Calculated properties

We ran RPBE//r2SCAN+rVV10 on the reaction O-GaMe2* + O3 → O-GaMe(CH2-OOOH)* (oxidant's insertion; following O-H* + GaMe3 → O-GaMe2* + CH4; the grafted Ga is bonded to one O and one OH of the surface) on α-cristobalite SiO2(101) surface with a single-silanol density of 4.9 nm⁻² (1.63 nm² slab cell) (remark: not checked against measurements) and found that its reaction energy (from the separated reactants to the product) is -1.32 eV and its reaction energy (from the separated reactants to the product, at the best site found) is -1.34 eV.